Simulation summary

Within HSE06 hybrid DFT, K4BeP2 (R-3m) is found to have a computed band gap of 1.96 eV.
Within vdW-DF2, KLi2As (R-3m, no. 166) is found to have a computed band gap of 0.36 eV.
RbCa2BO3Br2 (R32, no. 155) was studied in PBEsol0, where its computed band gap equals 6.08 eV.
Within HISS, YNiAuZn (R3m) is found to have a computed band gap of 0.00 eV.
Within PBEsol+DMFT, TiAg2 (P4/nmm, no. 129) is found to have a computed band gap of 0.00 eV.
ordered TiTaSi0.25Ge0.75 (Amm2, no. 38) (under biaxial strain of +1.2% in the (100) plane) was studied in HSE03, where its computed band gap equals 0.00 eV.
CsKS (R-3m, no. 166) (in the CsRbS lattice) was studied in WC, where its computed band gap equals 2.00 eV.
Within OFR2, Al4TiO8 (C2/m, no. 12) is found to have a computed band gap of 2.60 eV.
Within evGW0@r²SCAN, PdPbF6 (R-3, no. 148) (under biaxial strain of +1% in the (0001) plane) is found to have a computed band gap of 5.05 eV.
Within DD-RSH-CAM, C2Cl4S2 (P2_1/c, no. 14) (at 3 gigapascals) is found to have a computed band gap of 5.26 eV.
Within HISS, CoNiHg2 (P4/mmm, no. 123) (remark: not the ground state) is found to have a computed band gap of 0.00 eV.
Within r2SCAN meta-GGA, Ag2HgSiS2Te2 (Fmm2, no. 42) is found to have a computed band gap of 0.30 eV.